First-principles data

YMn2Zn in R3m / DFT-PBEsol / density of states within about 0.2 eV of the Fermi level: 0.816 states/eV per atom / mean Fermi velocity: 2.462 10⁵ m/s